Formula  System  Method  Remark  Result
amorphous Ga-Zn mixed oxide with a molar Ga-to-Zn ratio of 1:1  Zn atom (neighbours O at 1.93, 1.95 and 2.06 Å; H at 1.61 Å; nearest metal Zn at 2.58 Å; 1.61 Å from the defect) at an O vacancy holding two H (charge 0; as two H on metals; the missing O was bonded to 2 Ga and 1 Zn; nearest metals Ga at 1.7 Å, Ga at 2.9 Å, Ga at 3.1 Å, Zn at 3.6 Å and Ga at 3.7 Å)  r2SCAN  such values missed their lab check; a learned potential made the glass; includes a lasting rearrangement of the glass  ⁶⁷Zn quadrupolar coupling constant C_Q 20.9 MHz; EFG asymmetry parameter η 0.41
amorphous In-Zn mixed oxide with a molar In-to-Zn ratio of 1:2  Zn atom (bonded to 4 O; 3.82 Å from the defect) at interstitial H (charge -1; as a hydroxyl; nearest metals Zn at 2.2 Å, Zn at 2.4 Å, Zn at 2.5 Å, In at 2.7 Å and In at 2.7 Å)  LAK on r2SCAN geometries  such values missed their lab check; a learned potential made the glass; metals trap two of the electrons, and in HSE06 such forms are almost never as stable as charge +1; includes a lasting rearrangement of the glass; the sign means little, as η is near 1  ⁶⁷Zn quadrupolar coupling constant C_Q 23.2 MHz
amorphous Ga-Zn mixed oxide with a molar Ga-to-Zn ratio of 1:5  Zn atom (bonded to 4 O; 2.57 Å from the defect) at an O vacancy holding one H (charge -1; as H on metal; the missing O was bonded to 1 Ga and 3 Zn; nearest metals Ga at 1.6 Å, Zn at 1.7 Å, Zn at 2.1 Å, Zn at 2.2 Å and Zn at 3.0 Å)  r2SCAN  such values missed their lab check; a learned potential made the glass; it may ionize in a larger cell; metals trap two of the electrons, and in HSE06 such forms are almost never as stable as charge +1; the sign means little, as η is near 1  ⁶⁷Zn quadrupolar coupling constant C_Q 17.9 MHz; EFG asymmetry parameter η 0.94
amorphous Ga-Zn mixed oxide with a molar Ga-to-Zn ratio of 1:2  Zn atom (bonded to 4 O; 3.49 Å from the defect) at an O vacancy (charge 0; the missing O was bonded to 1 Ga and 3 Zn; nearest metals Zn at 1.6 Å, Zn at 1.7 Å, Ga at 1.8 Å, Zn at 2.3 Å and Zn at 3.5 Å)  HSE06 on r2SCAN geometries  such values missed their lab check; a learned potential made the glass  ⁶⁷Zn quadrupolar coupling constant C_Q -22.7 MHz
amorphous In-Zn mixed oxide with a molar In-to-Zn ratio of 1:5  Zn atom (bonded to 3 O; to 4 O without the defect; 1.78 Å from the defect) at an O vacancy (charge 0; the missing O was bonded to 4 Zn; nearest metals Zn at 1.6 Å, Zn at 1.8 Å, Zn at 1.8 Å, Zn at 2.2 Å and Zn at 2.7 Å)  r2SCAN  such values missed their lab check; a learned potential made the glass; it may ionize in a larger cell  ⁶⁷Zn quadrupolar coupling constant C_Q 12.3 MHz; EFG asymmetry parameter η 0.84
a-In–Ga–Zn–O with cation ratio In:Ga:Zn = 4:2:3  Zn atom (bonded to 4 O; 3.55 Å from the defect) at an O vacancy holding one H (charge -1; as H on metal; the missing O was bonded to 1 In, 1 Ga and 2 Zn; nearest metals Ga at 1.7 Å, Zn at 1.9 Å, Zn at 1.9 Å, In at 2.6 Å and Ga at 3.2 Å)  HSE06 on r2SCAN geometries  such values missed their lab check; a learned potential made the glass; metals trap two of the electrons, and in HSE06 such forms are almost never as stable as charge +1  ⁶⁷Zn quadrupolar coupling constant C_Q -27.5 MHz
a-In–Ga–Zn–O with cation ratio In:Ga:Zn = 4:1:1  Zn atom (bonded to 4 O; 3.92 Å from the defect) at an O vacancy holding one H (charge +1; as H on metal; the missing O was bonded to 3 In; nearest metals In at 2.1 Å, In at 2.3 Å, In at 2.5 Å, In at 3.1 Å and In at 3.2 Å)  HSE06 on r2SCAN geometries  such values missed their lab check; a learned potential made the glass  ⁶⁷Zn quadrupolar coupling constant C_Q 21.4 MHz
amorphous In-Ga-Zn oxide (In:Ga:Zn = 1:2:1)  Zn atom (bonded to 4 O; 2.25 Å from the defect) at an O vacancy with one H 3.9 Å away (charge -1; as H on metal; the missing O was bonded to 1 In and 2 Ga; the metals nearest to the vacant site are In at 1.4 Å, Ga at 1.7 Å, Zn at 2.2 Å, Ga at 2.8 Å and Zn at 3.6 Å)  HSE06 on r2SCAN geometries  such values missed their lab check; a learned potential made the glass; metals trap two of the electrons, and in HSE06 such forms are almost never as stable as charge +1  ⁶⁷Zn quadrupolar coupling constant C_Q -23.6 MHz
a-In–Ga–Zn–O with cation ratio In:Ga:Zn = 2:1:3  Zn atom (bonded to 4 O; 3.74 Å from the defect) at interstitial H (charge +1; as a hydroxyl; nearest metals Zn at 2.2 Å, Zn at 2.4 Å, Zn at 2.4 Å, Zn at 2.5 Å and Zn at 3.2 Å)  r2SCAN  such values missed their lab check; a learned potential made the glass; includes a lasting rearrangement of the glass  ⁶⁷Zn quadrupolar coupling constant C_Q 16.9 MHz; EFG asymmetry parameter η 0.87
amorphous Ga-Zn mixed oxide with a molar Ga-to-Zn ratio of 2:1  Zn atom (bonded to 4 O at 1.93 to 2.09 Å), defect-free quenched configuration #5  HSE06 on r2SCAN geometries  such values missed their lab check; a learned potential made the glass  ⁶⁷Zn quadrupolar coupling constant C_Q 24.0 MHz
amorphous In-Zn mixed oxide with a molar In-to-Zn ratio of 1:3  Zn atom (bonded to 4 O and 1 H; to 4 O without the defect; 1.79 Å from the defect) at an O vacancy with one H 2.4 Å away (charge -1; as H on metal; the missing O was bonded to 1 In and 3 Zn; the metals nearest to the vacant site are In at 1.7 Å, Zn at 1.8 Å, Zn at 2.0 Å, Zn at 2.3 Å and In at 3.3 Å)  r2SCAN  such values missed their lab check; a learned potential made the glass; it may ionize in a larger cell; metals trap two of the electrons, and in HSE06 such forms are almost never as stable as charge +1  ⁶⁷Zn quadrupolar coupling constant C_Q 29.8 MHz; EFG asymmetry parameter η 0.43
a-In–Ga–Zn–O with cation ratio In:Ga:Zn = 1:3:2  Zn atom (bonded to 4 O; 2.81 Å from the defect) at an O vacancy (charge 0; the missing O was bonded to 2 Ga and 1 Zn; nearest metals Ga at 1.7 Å, Ga at 1.7 Å, Zn at 2.8 Å, Ga at 3.2 Å and Ga at 3.3 Å)  r2SCAN  such values missed their lab check; a learned potential made the glass  ⁶⁷Zn quadrupolar coupling constant C_Q 35.6 MHz; EFG asymmetry parameter η 0.48
a-In–Ga–Zn–O with cation ratio In:Ga:Zn = 2:3:1  Zn atom (bonded to 4 O; 3.57 Å from the defect) at an O vacancy holding two H (charge +2; as one H on metal and a hydroxyl; the missing O was bonded to 1 In and 2 Ga; nearest metals Ga at 1.9 Å, In at 1.9 Å, Ga at 3.1 Å, Ga at 3.2 Å and Ga at 3.6 Å)  LAK on r2SCAN geometries  such values missed their lab check; a learned potential made the glass; includes a lasting rearrangement of the glass  ⁶⁷Zn quadrupolar coupling constant C_Q 21.1 MHz
amorphous In-Zn mixed oxide with a molar In-to-Zn ratio of 1:1  Zn atom (bonded to 4 O; 2.84 Å from the defect) at an O vacancy holding one H (charge -1; as H on metal; the missing O was bonded to 1 In and 2 Zn; nearest metals Zn at 1.7 Å, Zn at 1.9 Å, In at 2.1 Å, Zn at 3.3 Å and Zn at 3.5 Å)  LAK on r2SCAN geometries  such values missed their lab check; a learned potential made the glass; it may ionize in a larger cell; metals trap two of the electrons, and in HSE06 such forms are almost never as stable as charge +1  ⁶⁷Zn quadrupolar coupling constant C_Q 16.8 MHz
amorphous In-Zn oxide (In:Zn = 5:1)  Zn atom (bonded to 4 O; 2.53 Å from the defect) at interstitial H (charge +1; as a hydroxyl; nearest metals Zn at 2.5 Å, In at 2.6 Å, In at 2.7 Å, In at 2.9 Å and In at 3.1 Å)  r2SCAN  such values missed their lab check; a learned potential made the glass  ⁶⁷Zn quadrupolar coupling constant C_Q 36.0 MHz; EFG asymmetry parameter η 0.18
amorphous In-Zn mixed oxide with a molar In-to-Zn ratio of 2:1  Zn atom (bonded to 4 O; to 5 O without the defect; 2.33 Å from the defect) at interstitial H (charge -1; as a hydroxyl; nearest metals Zn at 2.3 Å, In at 2.5 Å, In at 2.7 Å, In at 2.8 Å and In at 2.9 Å)  HSE06 on r2SCAN geometries  such values missed their lab check; a learned potential made the glass; it may ionize in a larger cell; metals trap two of the electrons, and in HSE06 such forms are almost never as stable as charge +1  ⁶⁷Zn quadrupolar coupling constant C_Q 26.6 MHz